Computed values

compound, symmetry, theory, volume [Å³/atom]
CaCuSi, P-6m2, r²SCAN, 20.0